Computed values

r2SCAN+U predicts that monoclinic K₂InNpBr₆ in P2₁/c, no. 14 has a formation enthalpy of -1.73 eV per atom.